DFT results

With DFT-r2SCAN, we obtain for ReNiRu2 in Cmcm a magnetic moment of 0.0 μB per atom. Calculations on YAuO2 in R-3m, no. 166 with r²SCAN+rVV10 yield a magnetic moment of 0.0 μB per atom. Calculations on Ca3Ru(CN)4 in P1, no. 1 with r²SCAN+rVV10 yield a magnetic moment of 0.0 μB per atom. Calculations on ZrCu4Sn in F-43m with DFT-PBE yield a magnetic moment of 0.0 μB per atom. Calculations on BaSr3N2Cl2 in R3m, no. 160 with r²SCAN+rVV10 yield a magnetic moment of 0.0 μB per atom. With DFT-r2SCAN, we obtain for LiPd2Al in I4/mmm, no. 139 a magnetic moment of 0.0 μB per atom. With DFT-r2SCAN, we obtain for Ca2TiSnO6 in P21/c, no. 14 a magnetic moment of 0.0 μB per atom. With r²SCAN+rVV10, we obtain for MgSnF4 in C2/c, no. 15 a magnetic moment of 0.0 μB per atom. With DFT-r2SCAN, we obtain for LaMo2B6 in Immm, no. 71 a magnetic moment of 0.0 μB per atom. Calculations on PbLaO2Cl in C2/m, no. 12 with DFT-r2SCAN yield a magnetic moment of 0.0 μB per atom. With DFT-r2SCAN, we obtain for FrPb2Ta3O10 in Amm2, no. 38 a magnetic moment of 0.0 μB per atom. Calculations on Li2Si3B2O10 in C2, no. 5 with PBE0 yield a magnetic moment of 0.0 μB per atom.